At the r2SCAN meta-GGA level, RbBS8 [C2] shows a density of 2.27 g/cm³, an energy above competing phases of 46 meV/atom and a cohesive energy of 3.44 eV/atom.